Computed values

crystal	space group	theory	remark	E_form [eV atom⁻¹]
SrCaC4N4S4	C2	HSE06	-	-0.46
Ti2In2N	R-3m, #166	TM	-	-0.90
HgPb2Sn2Te5	Imm2	TM	-	-0.27
RbKAu4P2	I-4, #82	rMS-RPBEl	doubtful: it relaxed to a cell whose proportions differ from the given one's by over 8%	-0.42